## Al2As2BP [P3m1, #156]
r2SCAN results
lattice constant a: 3.758 Å
lattice constant c: 9.384 Å
density: 3.553 g/cm³
mean distance to the nearest neighbour: 2.252 Å
shortest distance from P to its first shell of neighbours: 2.252 Å
longest distance from P to its first shell of neighbours: 2.363 Å

## AuNi2Sn2 [P3m1, #156], at 3 GPa
r2SCAN results
lattice constant a: 4.256 Å
lattice constant c: 5.273 Å
density: 11.07 g/cm³
mean distance to the nearest neighbour: 2.561 Å
shortest distance from Ni to its first shell of neighbours: 2.484 Å
longest distance from Ni to its first shell of neighbours: 2.802 Å

## γ-GaSe, +0.8% uniaxial strain along [11-20]
HSE06+D3 results
lattice constant a: 3.763 Å
lattice constant c: 24.49 Å
density: 4.909 g/cm³
mean distance to the nearest neighbour: 2.454 Å
shortest distance from Se to its first shell of neighbours: 2.457 Å
longest distance from Se to its first shell of neighbours: 2.464 Å
expt.: unstrained GaSe (hexagonal, c = 23.86 polytype, R3m): a = 3.74, c = 23.86 Å; unstrained GaSe (hexagonal, layered): density 5.03 g/cm³

## HgSe4TeZn4 [Imm2, #44]
HSE06 results
lattice constant a: 4.157 Å
lattice constant b: 4.157 Å
lattice constant c: 29.49 Å
density: 5.903 g/cm³
mean distance to the nearest neighbour: 2.519 Å

## M-type LuO4Ta [C2/c, #15]
HSE06 results
lattice constant a: 6.912 Å
lattice constant b: 10.86 Å
lattice constant c: 5.022 Å
density: 9.775 g/cm³
mean distance to the nearest neighbour: 1.952 Å
β of the conventional cell: 130.8 °
expt.: LuO4Ta (phase not stated): density 9.75 g/cm³

## Ca6S5Se [C2/m, #12], at 2 GPa
r2SCAN results
lattice constant a: 6.953 Å
lattice constant b: 12.04 Å
lattice constant c: 6.952 Å
density: 2.903 g/cm³
mean distance to the nearest neighbour: 2.811 Å
shortest distance from Se to its first shell of neighbours: 2.882 Å

## BeS2Zn [P-4m2, #115], at 3 GPa
PBEsol results
lattice constant a: 3.545 Å
lattice constant c: 5.102 Å
density: 3.588 g/cm³
mean distance to the nearest neighbour: 2.144 Å
shortest distance from Zn to its first shell of neighbours: 2.272 Å
longest distance from Zn to its first shell of neighbours: 2.272 Å

## CaCuMg [P4/nmm, #129]
r2SCAN results
lattice constant a: 4.239 Å
lattice constant c: 7.699 Å
density: 3.071 g/cm³
mean distance to the nearest neighbour: 2.882 Å